Relaxed structures from a DFT study of these cases:
- the (11-21)[1-100] symmetric tilt grain boundary in hcp Ru; pulled along its normal at 0 K with the lateral lattice held, 40-site bicrystal 4.7 Å across at its narrowest with boundaries 13 Å apart
- a perfect crystal of hcp Ru; pulled normal to (11-21) at 0 K with the lateral lattice held and no shear, in its smallest cell

They can include metastable forms, forms that only their symmetry keeps from distorting, and reference structures, such as a clean host or a free molecule. Many lattices were held, and may come from another functional. Learned potentials proposed many of the starting structures, and made any amorphous part.

A periodic cell (40 Ru atoms), relaxed in r2SCAN with the lattice held, which leaves a tensile stress of 0.1 GPa along z:
40
Lattice="4.6907 0 0 -2.3453 4.4783 0 0 0 25.9195" pbc="T T T"
Ru 2.345 2.521 0.007
Ru 1.031 0.382 0.731
Ru 0.16 2.835 1.347
Ru 3.354 0.813 1.956
Ru 2.502 3.236 2.617
Ru 0.971 1.209 3.26
Ru 0.186 3.664 3.899
Ru 3.311 1.631 4.554
Ru 2.528 4.076 5.204
Ru 0.967 2.041 5.849
Ru 2.524 0.002 6.487
Ru 3.311 2.443 7.126
Ru 0.181 0.408 7.769
Ru 0.964 2.854 8.42
Ru 2.529 0.82 9.074
Ru -1.378 3.278 9.715
Ru 0.151 1.248 10.356
Ru 1.003 3.671 11.02
Ru 2.498 1.652 11.628
Ru -1.317 4.104 12.244
Ru -0.006 1.959 12.967
Ru 1.308 4.098 13.691
Ru 2.179 1.645 14.306
Ru -1.015 3.666 14.916
Ru -0.163 1.244 15.577
Ru 1.368 3.27 16.22
Ru 2.153 0.816 16.859
Ru -0.973 2.849 17.514
Ru -0.189 0.404 18.164
Ru 1.371 2.439 18.809
Ru -0.185 4.477 19.447
Ru -0.973 2.036 20.086
Ru 2.158 4.072 20.729
Ru 1.375 1.626 21.38
Ru -0.191 3.66 22.034
Ru 3.717 1.202 22.675
Ru 2.188 3.232 23.316
Ru 1.336 0.809 23.98
Ru -0.159 2.829 24.588
Ru 3.656 0.377 25.203

A periodic cell (40 Ru atoms), relaxed in r2SCAN with the lattice held, which leaves a tensile stress of 14.9 GPa along z:
40
Lattice="4.6907 0 0 -2.3453 4.4783 0 0 0 26.6971" pbc="T T T"
Ru 2.441 2.544 0.075
Ru 0.996 0.48 0.77
Ru 0.161 2.94 1.363
Ru 3.358 0.893 2.036
Ru 2.527 3.325 2.704
Ru 0.968 1.305 3.354
Ru 0.196 3.754 4.025
Ru 3.314 1.722 4.698
Ru -2.151 4.166 5.363
Ru 0.972 2.13 6.021
Ru 2.535 0.092 6.676
Ru 3.314 2.534 7.334
Ru 0.194 0.501 7.999
Ru 0.967 2.947 8.671
Ru 2.541 0.917 9.343
Ru -1.366 3.376 9.993
Ru 0.151 1.331 10.66
Ru 1.003 3.762 11.337
Ru 2.515 1.744 11.93
Ru -1.285 4.164 12.615
Ru -0.1 1.932 13.422
Ru 1.346 3.996 14.12
Ru 2.179 1.536 14.712
Ru -1.018 3.582 15.384
Ru -0.187 1.151 16.053
Ru 1.372 3.17 16.703
Ru 2.144 0.721 17.373
Ru -0.974 2.754 18.046
Ru 4.491 0.309 18.711
Ru 1.367 2.345 19.37
Ru -0.195 4.383 20.024
Ru -0.974 1.941 20.683
Ru 2.145 3.974 21.348
Ru 1.372 1.528 22.02
Ru -0.201 3.558 22.692
Ru 3.704 1.098 23.342
Ru 2.188 3.144 24.009
Ru 1.336 0.713 24.684
Ru -0.177 2.731 25.277
Ru 3.621 0.311 25.966

A periodic cell (40 Ru atoms), relaxed in r2SCAN with the lattice held, which leaves a tensile stress of 25.8 GPa along z:
40
Lattice="4.6907 0 0 -2.3453 4.4783 0 0 0 27.4747" pbc="T T T"
Ru 2.472 2.544 0.105
Ru 0.981 0.492 0.814
Ru 0.165 2.947 1.42
Ru 3.358 0.901 2.118
Ru 2.533 3.333 2.789
Ru 0.971 1.31 3.454
Ru 0.204 3.761 4.148
Ru 3.313 1.73 4.837
Ru -2.144 4.176 5.521
Ru 0.976 2.14 6.196
Ru 2.542 0.104 6.866
Ru 3.317 2.546 7.54
Ru 0.204 0.513 8.223
Ru 0.968 2.96 8.913
Ru 2.547 0.932 9.607
Ru -1.362 3.388 10.272
Ru 0.159 1.342 10.943
Ru 1.006 3.773 11.643
Ru 2.536 1.75 12.248
Ru -1.303 4.179 12.955
Ru -0.125 1.942 13.84
Ru 1.365 3.994 14.552
Ru 2.18 1.538 15.158
Ru -1.012 3.585 15.855
Ru -0.188 1.153 16.527
Ru 1.375 3.175 17.192
Ru 2.142 0.726 17.885
Ru -0.968 2.757 18.575
Ru 4.489 0.311 19.259
Ru 1.37 2.347 19.934
Ru -0.196 4.384 20.604
Ru -0.971 1.941 21.278
Ru 2.141 3.974 21.961
Ru 1.377 1.527 22.651
Ru -0.202 3.555 23.345
Ru 3.707 1.099 24.009
Ru 2.186 3.145 24.681
Ru 1.339 0.715 25.381
Ru -0.193 2.737 25.985
Ru 3.647 0.307 26.693

A periodic cell (40 Ru atoms), relaxed in r2SCAN with the lattice held, which leaves a tensile stress of 33.0 GPa along z:
40
Lattice="4.6907 0 0 -2.3453 4.4783 0 0 0 28.2523" pbc="T T T"
Ru 2.521 2.522 0.154
Ru 0.966 0.494 0.872
Ru 0.178 2.953 1.502
Ru 3.361 0.906 2.227
Ru 2.543 3.339 2.885
Ru 0.98 1.311 3.563
Ru 0.215 3.762 4.277
Ru 3.316 1.734 4.984
Ru -2.135 4.181 5.681
Ru 0.982 2.147 6.37
Ru 2.549 0.113 7.055
Ru 3.321 2.557 7.744
Ru 0.215 0.527 8.442
Ru 0.972 2.976 9.149
Ru 2.551 0.949 9.862
Ru -1.356 3.4 10.54
Ru 0.169 1.354 11.199
Ru 1.007 3.787 11.921
Ru 2.564 1.766 12.55
Ru -1.334 4.213 13.278
Ru -0.171 1.967 14.278
Ru 1.384 3.995 14.997
Ru 2.171 1.536 15.628
Ru -1.013 3.582 16.353
Ru -0.194 1.149 17.01
Ru 1.368 3.177 17.688
Ru 2.134 0.725 18.402
Ru -0.968 2.754 19.109
Ru 4.483 0.306 19.806
Ru 1.365 2.34 20.495
Ru -0.202 4.374 21.18
Ru -0.973 1.93 21.869
Ru 2.132 3.96 22.567
Ru 1.376 1.511 23.275
Ru -0.203 3.538 23.987
Ru 3.703 1.087 24.666
Ru 2.178 3.133 25.325
Ru 1.34 0.7 26.046
Ru -0.217 2.721 26.675
Ru 3.68 0.274 27.406

A periodic cell (40 Ru atoms), relaxed in r2SCAN with the lattice held, which leaves a tensile stress of 35.5 GPa along z:
40
Lattice="4.6907 0 0 -2.3453 4.4783 0 0 0 29.0299" pbc="T T T"
Ru 2.612 2.484 0.245
Ru 0.947 0.487 0.981
Ru 0.2 2.955 1.667
Ru 3.369 0.91 2.391
Ru 2.555 3.342 3.014
Ru 1 1.308 3.707
Ru 0.232 3.756 4.425
Ru 3.327 1.728 5.142
Ru -2.119 4.178 5.846
Ru 0.995 2.149 6.54
Ru 2.565 0.117 7.242
Ru 3.333 2.566 7.936
Ru 0.233 0.539 8.639
Ru 0.983 2.988 9.359
Ru 2.559 0.958 10.074
Ru -1.34 3.402 10.772
Ru 0.192 1.356 11.392
Ru 1.014 3.792 12.111
Ru 2.614 1.78 12.8
Ru -1.406 4.261 13.555
Ru -0.264 2.002 14.769
Ru 1.41 3.998 15.504
Ru 2.154 1.528 16.193
Ru -1.014 3.573 16.917
Ru -0.2 1.142 17.537
Ru 1.355 3.176 18.231
Ru 2.122 0.728 18.949
Ru -0.972 2.756 19.667
Ru 4.473 0.306 20.371
Ru 1.359 2.335 21.065
Ru -0.211 4.367 21.766
Ru -0.978 1.918 22.461
Ru 2.122 3.946 23.164
Ru 1.372 1.497 23.883
Ru -0.204 3.526 24.598
Ru 3.695 1.082 25.294
Ru 2.164 3.129 25.917
Ru 1.342 0.693 26.638
Ru -0.257 2.704 27.322
Ru 3.755 0.226 28.077

A periodic cell (40 Ru atoms), relaxed in PBEsol with the lattice held, which leaves a tensile stress of 0.3 GPa along z:
40
Lattice="4.6635 0 0 -2.3317 4.4524 0 0 0 25.7694" pbc="T T T"
Ru 2.335 2.509 -0.002
Ru 1.037 0.378 0.714
Ru 0.165 2.814 1.331
Ru 3.338 0.805 1.936
Ru 2.495 3.215 2.593
Ru 0.972 1.198 3.233
Ru 0.191 3.638 3.869
Ru 3.299 1.616 4.519
Ru 2.519 4.046 5.165
Ru 0.968 2.023 5.806
Ru 0.184 4.448 6.441
Ru 3.299 2.422 7.078
Ru 0.186 0.398 7.717
Ru 0.965 2.828 8.364
Ru 2.521 0.805 9.013
Ru -1.364 3.248 9.651
Ru 0.159 1.229 10.289
Ru 1.001 3.638 10.948
Ru 2.49 1.63 11.554
Ru -1.301 4.068 12.168
Ru 0.001 1.937 12.882
Ru 1.297 4.069 13.598
Ru 2.169 1.633 14.216
Ru -1.005 3.641 14.82
Ru -0.161 1.232 15.477
Ru 1.361 3.249 16.118
Ru 2.142 0.809 16.753
Ru -0.965 2.831 17.404
Ru -0.186 0.4 18.05
Ru 1.365 2.423 18.691
Ru -0.182 4.451 19.326
Ru -0.965 2.024 19.963
Ru 2.147 4.048 20.602
Ru 1.368 1.617 21.249
Ru -0.187 3.641 21.898
Ru 3.697 1.198 22.536
Ru 2.175 3.216 23.174
Ru 1.333 0.807 23.833
Ru -0.156 2.815 24.438
Ru 3.634 0.377 25.053

A periodic cell (40 Ru atoms), relaxed in PBEsol with the lattice held, which leaves a tensile stress of 15.7 GPa along z:
40
Lattice="4.6635 0 0 -2.3317 4.4524 0 0 0 26.5425" pbc="T T T"
Ru 2.418 2.538 0.061
Ru 0.989 0.484 0.754
Ru 0.158 2.929 1.346
Ru 3.332 0.896 2.014
Ru 2.509 3.314 2.68
Ru 0.959 1.305 3.328
Ru 0.191 3.739 3.994
Ru 3.291 1.718 4.662
Ru -2.142 4.148 5.323
Ru 0.963 2.123 5.979
Ru 2.517 0.097 6.63
Ru 3.291 2.525 7.286
Ru 0.189 0.502 7.947
Ru 0.958 2.933 8.615
Ru 2.522 0.915 9.281
Ru -1.361 3.358 9.929
Ru 0.149 1.324 10.595
Ru 0.992 3.743 11.263
Ru 2.491 1.736 11.856
Ru -1.271 4.136 12.544
Ru -0.101 1.912 13.332
Ru 1.328 3.965 14.026
Ru 2.159 1.52 14.618
Ru -1.015 3.553 15.285
Ru -0.192 1.135 15.951
Ru 1.358 3.144 16.599
Ru 2.127 0.71 17.265
Ru -0.974 2.731 17.933
Ru 4.46 0.301 18.594
Ru 1.355 2.326 19.25
Ru -0.2 4.352 19.901
Ru -0.974 1.924 20.557
Ru 2.128 3.947 21.218
Ru 1.359 1.516 21.885
Ru -0.204 3.534 22.552
Ru 3.678 1.091 23.2
Ru 2.168 3.124 23.866
Ru 1.325 0.706 24.534
Ru -0.174 2.713 25.127
Ru 3.588 0.313 25.815

A periodic cell (40 Ru atoms), relaxed in PBEsol with the lattice held, which leaves a tensile stress of 27.1 GPa along z:
40
Lattice="4.6635 0 0 -2.3317 4.4524 0 0 0 27.3156" pbc="T T T"
Ru 2.445 2.529 0.094
Ru 0.976 0.485 0.799
Ru 0.16 2.925 1.403
Ru 3.33 0.891 2.095
Ru 2.514 3.31 2.768
Ru 0.958 1.299 3.43
Ru 0.195 3.734 4.119
Ru 3.288 1.714 4.805
Ru -2.139 4.145 5.484
Ru 0.962 2.121 6.156
Ru 2.52 0.096 6.823
Ru 3.289 2.524 7.495
Ru 0.194 0.502 8.174
Ru 0.954 2.935 8.86
Ru 2.524 0.917 9.548
Ru -1.363 3.358 10.211
Ru 0.152 1.325 10.883
Ru 0.989 3.743 11.574
Ru 2.506 1.732 12.179
Ru -1.294 4.139 12.886
Ru -0.126 1.914 13.748
Ru 1.341 3.96 14.459
Ru 2.156 1.519 15.062
Ru -1.013 3.552 15.753
Ru -0.197 1.133 16.426
Ru 1.358 3.144 17.089
Ru 2.12 0.709 17.776
Ru -0.972 2.728 18.463
Ru 4.455 0.297 19.141
Ru 1.354 2.322 19.813
Ru -0.205 4.346 20.48
Ru -0.974 1.918 21.152
Ru 2.121 3.939 21.831
Ru 1.36 1.507 22.517
Ru -0.209 3.523 23.205
Ru 3.677 1.083 23.867
Ru 2.162 3.116 24.54
Ru 1.325 0.697 25.232
Ru -0.193 2.709 25.835
Ru 3.606 0.301 26.546

A periodic cell (40 Ru atoms), relaxed in PBEsol with the lattice held, which leaves a tensile stress of 34.8 GPa along z:
40
Lattice="4.6635 0 0 -2.3317 4.4524 0 0 0 28.0887" pbc="T T T"
Ru 2.477 2.501 0.13
Ru 0.954 0.475 0.856
Ru 0.164 2.917 1.48
Ru 3.325 0.885 2.196
Ru 2.514 3.304 2.861
Ru 0.958 1.289 3.536
Ru 0.198 3.726 4.245
Ru 3.283 1.708 4.948
Ru -2.137 4.141 5.642
Ru 0.961 2.118 6.328
Ru 2.521 0.096 7.01
Ru 3.287 2.526 7.698
Ru 0.199 0.507 8.393
Ru 0.952 2.942 9.096
Ru 2.523 0.926 9.804
Ru -1.363 3.363 10.478
Ru 0.157 1.329 11.144
Ru 0.986 3.75 11.859
Ru 2.528 1.739 12.482
Ru -1.326 4.163 13.211
Ru -0.166 1.933 14.177
Ru 1.359 3.959 14.9
Ru 2.148 1.517 15.525
Ru -1.012 3.55 16.24
Ru -0.201 1.13 16.905
Ru 1.354 3.145 17.581
Ru 2.115 0.708 18.29
Ru -0.97 2.726 18.992
Ru 4.45 0.293 19.686
Ru 1.352 2.316 20.373
Ru -0.208 4.339 21.056
Ru -0.974 1.909 21.742
Ru 2.115 3.928 22.437
Ru 1.362 1.493 23.139
Ru -0.209 3.509 23.848
Ru 3.678 1.072 24.523
Ru 2.158 3.105 25.189
Ru 1.329 0.685 25.904
Ru -0.212 2.696 26.527
Ru 3.642 0.271 27.252

A periodic cell (40 Ru atoms), relaxed in PBEsol with the lattice held, which leaves a tensile stress of 38.3 GPa along z:
40
Lattice="4.6635 0 0 -2.3317 4.4524 0 0 0 28.8618" pbc="T T T"
Ru 2.541 2.457 0.202
Ru 0.923 0.46 0.949
Ru 0.173 2.912 1.619
Ru 3.319 0.881 2.345
Ru 2.513 3.3 2.98
Ru 0.964 1.279 3.668
Ru 0.202 3.714 4.384
Ru 3.28 1.697 5.099
Ru -2.133 4.134 5.802
Ru 0.961 2.115 6.498
Ru 2.524 0.095 7.196
Ru 3.287 2.529 7.891
Ru 0.205 0.512 8.595
Ru 0.951 2.948 9.309
Ru 2.521 0.93 10.025
Ru -1.36 3.363 10.713
Ru 0.166 1.328 11.347
Ru 0.979 3.75 12.073
Ru 2.564 1.751 12.744
Ru -1.393 4.208 13.492
Ru -0.231 1.98 14.642
Ru 1.394 3.975 15.387
Ru 2.143 1.524 16.061
Ru -1.002 3.554 16.785
Ru -0.196 1.136 17.419
Ru 1.353 3.156 18.108
Ru 2.116 0.722 18.825
Ru -0.961 2.739 19.539
Ru 4.453 0.303 20.242
Ru 1.359 2.322 20.939
Ru -0.205 4.342 21.637
Ru -0.966 1.908 22.332
Ru 2.116 3.925 23.033
Ru 1.37 1.489 23.749
Ru -0.2 3.507 24.466
Ru 3.682 1.074 25.153
Ru 2.157 3.108 25.791
Ru 1.343 0.687 26.515
Ru -0.238 2.687 27.184
Ru 3.712 0.231 27.926

A periodic cell (40 Ru atoms), relaxed in PBEsol with the lattice held, which leaves a tensile stress of 38.2 GPa along z:
40
Lattice="4.6635 0 0 -2.3317 4.4524 0 0 0 29.055" pbc="T T T"
Ru 2.58 2.437 0.242
Ru 0.916 0.451 0.995
Ru 0.181 2.907 1.683
Ru 3.322 0.877 2.404
Ru 2.517 3.296 3.028
Ru 0.97 1.274 3.722
Ru 0.207 3.707 4.435
Ru 3.285 1.69 5.151
Ru -2.129 4.126 5.854
Ru 0.964 2.109 6.547
Ru 2.528 0.089 7.25
Ru 3.289 2.524 7.944
Ru 0.208 0.507 8.646
Ru 0.953 2.943 9.362
Ru 2.522 0.923 10.076
Ru -1.358 3.355 10.768
Ru 0.17 1.32 11.393
Ru 0.979 3.743 12.115
Ru 2.574 1.746 12.802
Ru -1.418 4.212 13.554
Ru -0.25 1.991 14.765
Ru 1.409 3.978 15.518
Ru 2.146 1.524 16.204
Ru -0.995 3.553 16.925
Ru -0.191 1.136 17.55
Ru 1.357 3.157 18.242
Ru 2.12 0.724 18.956
Ru -0.957 2.741 19.673
Ru 4.456 0.304 20.376
Ru 1.363 2.322 21.07
Ru -0.201 4.341 21.772
Ru -0.962 1.907 22.466
Ru 2.12 3.923 23.168
Ru 1.375 1.487 23.884
Ru -0.195 3.506 24.597
Ru 3.685 1.075 25.291
Ru 2.157 3.109 25.915
Ru 1.349 0.687 26.636
Ru -0.248 2.683 27.325
Ru 3.749 0.216 28.077

A periodic cell (40 Ru atoms), relaxed in RPBE with the lattice held, which leaves a tensile stress of 0.1 GPa along z:
40
Lattice="4.7375 0 0 -2.3688 4.5231 0 0 0 26.1783" pbc="T T T"
Ru 1.048 0.371 0.732
Ru 0.163 2.844 1.361
Ru 3.388 0.806 1.97
Ru 2.527 3.253 2.638
Ru 0.984 1.203 3.289
Ru 0.19 3.684 3.934
Ru 3.346 1.631 4.595
Ru 2.555 4.101 5.251
Ru 0.979 2.045 5.903
Ru 0.182 4.509 6.547
Ru 3.347 2.452 7.193
Ru 0.184 0.395 7.842
Ru 0.975 2.866 8.499
Ru 2.556 0.811 9.159
Ru -1.391 3.293 9.808
Ru 0.155 1.244 10.454
Ru 1.014 3.692 11.124
Ru 2.524 1.65 11.741
Ru -1.334 4.129 12.359
Ru 0.001 1.972 13.087
Ru 1.316 4.14 13.821
Ru 2.2 1.667 14.448
Ru -1.025 3.706 15.059
Ru -0.165 1.259 15.726
Ru 1.379 3.309 16.377
Ru 2.173 0.829 17.022
Ru -0.983 2.882 17.683
Ru -0.192 0.412 18.34
Ru 1.383 2.467 18.992
Ru 2.181 0.004 19.636
Ru -0.984 2.061 20.282
Ru 2.178 4.117 20.931
Ru 1.387 1.647 21.588
Ru -0.193 3.702 22.248
Ru 3.754 1.221 22.897
Ru 2.207 3.27 23.543
Ru 1.349 0.822 24.213
Ru -0.16 2.864 24.832
Ru 3.697 0.386 25.448
Ru 2.359 2.542 26.175

A periodic cell (40 Ru atoms), relaxed in RPBE with the lattice held, which leaves a tensile stress of 13.2 GPa along z:
40
Lattice="4.7375 0 0 -2.3688 4.5231 0 0 0 26.9637" pbc="T T T"
Ru 2.467 2.575 0.073
Ru 1.005 0.491 0.772
Ru 0.162 2.974 1.371
Ru 3.391 0.908 2.051
Ru 2.552 3.365 2.725
Ru 0.979 1.324 3.383
Ru 0.198 3.796 4.061
Ru 3.348 1.743 4.739
Ru -2.173 4.212 5.41
Ru 0.984 2.156 6.076
Ru 2.561 0.097 6.737
Ru 3.348 2.564 7.402
Ru 0.196 0.51 8.074
Ru 0.977 2.979 8.752
Ru 2.566 0.929 9.43
Ru -1.378 3.412 10.088
Ru 0.153 1.345 10.762
Ru 1.013 3.801 11.442
Ru 2.54 1.761 12.04
Ru -1.294 4.202 12.741
Ru -0.109 1.942 13.555
Ru 1.354 4.026 14.254
Ru 2.197 1.543 14.853
Ru -1.032 3.609 15.533
Ru -0.194 1.152 16.207
Ru 1.38 3.193 16.865
Ru 2.16 0.72 17.542
Ru -0.99 2.773 18.22
Ru 4.531 0.305 18.892
Ru 1.375 2.361 19.558
Ru -0.203 4.42 20.218
Ru -0.99 1.953 20.884
Ru 2.162 4.007 21.556
Ru 1.381 1.537 22.234
Ru -0.208 3.588 22.911
Ru 3.735 1.104 23.569
Ru 2.205 3.171 24.243
Ru 1.345 0.715 24.923
Ru -0.182 2.754 25.522
Ru 3.651 0.314 26.223

A periodic cell (40 Ru atoms), relaxed in RPBE with the lattice held, which leaves a tensile stress of 22.8 GPa along z:
40
Lattice="4.7375 0 0 -2.3688 4.5231 0 0 0 27.749" pbc="T T T"
Ru 2.496 2.565 0.098
Ru 0.991 0.492 0.817
Ru 0.167 2.971 1.427
Ru 3.391 0.904 2.132
Ru 2.558 3.362 2.81
Ru 0.98 1.318 3.483
Ru 0.205 3.793 4.183
Ru 3.347 1.742 4.88
Ru -2.167 4.212 5.57
Ru 0.986 2.156 6.251
Ru 2.566 0.099 6.928
Ru 3.35 2.566 7.609
Ru 0.205 0.513 8.299
Ru 0.978 2.985 8.996
Ru 2.571 0.936 9.696
Ru -1.375 3.415 10.369
Ru 0.161 1.35 11.048
Ru 1.016 3.807 11.751
Ru 2.559 1.763 12.362
Ru -1.312 4.211 13.083
Ru -0.132 1.947 13.975
Ru 1.373 4.021 14.69
Ru 2.198 1.541 15.302
Ru -1.026 3.608 16.006
Ru -0.193 1.151 16.685
Ru 1.385 3.194 17.358
Ru 2.161 0.72 18.058
Ru -0.981 2.771 18.754
Ru 4.533 0.301 19.444
Ru 1.381 2.358 20.125
Ru -0.2 4.414 20.801
Ru -0.983 1.947 21.483
Ru 2.162 4.001 22.174
Ru 1.389 1.529 22.87
Ru -0.204 3.578 23.57
Ru 3.743 1.098 24.243
Ru 2.207 3.165 24.921
Ru 1.352 0.708 25.625
Ru -0.191 2.751 26.237
Ru 3.682 0.303 26.953

A periodic cell (40 Ru atoms), relaxed in RPBE with the lattice held, which leaves a tensile stress of 29.1 GPa along z:
40
Lattice="4.7375 0 0 -2.3688 4.5231 0 0 0 28.5344" pbc="T T T"
Ru 2.536 2.542 0.15
Ru 0.971 0.488 0.881
Ru 0.173 2.969 1.516
Ru 3.388 0.904 2.242
Ru 2.56 3.361 2.91
Ru 0.983 1.314 3.596
Ru 0.209 3.79 4.317
Ru 3.344 1.74 5.03
Ru -2.164 4.212 5.735
Ru 0.985 2.158 6.431
Ru 2.567 0.103 7.122
Ru 3.349 2.571 7.818
Ru 0.21 0.52 8.523
Ru 0.975 2.994 9.237
Ru 2.569 0.947 9.957
Ru -1.376 3.421 10.644
Ru 0.165 1.356 11.309
Ru 1.011 3.814 12.036
Ru 2.582 1.772 12.671
Ru -1.351 4.239 13.41
Ru -0.174 1.975 14.416
Ru 1.39 4.031 15.148
Ru 2.19 1.55 15.783
Ru -1.026 3.615 16.51
Ru -0.198 1.157 17.177
Ru 1.378 3.205 17.863
Ru 2.152 0.73 18.584
Ru -0.982 2.779 19.296
Ru 4.526 0.307 20.002
Ru 1.375 2.361 20.698
Ru -0.207 4.416 21.388
Ru -0.988 1.947 22.085
Ru 2.15 3.998 22.791
Ru 1.385 1.524 23.504
Ru -0.208 3.572 24.224
Ru 3.736 1.097 24.909
Ru 2.196 3.163 25.576
Ru 1.35 0.704 26.303
Ru -0.221 2.746 26.938
Ru 3.711 0.278 27.679
